crystal	symmetry	method	density [g/cm³]	energy above competing phases [meV/atom]	cohesive energy [eV/atom]	states at Fermi level [per eV per atom]
GeN	P-1	r2SCAN meta-GGA	5.26	67	4.41	0.04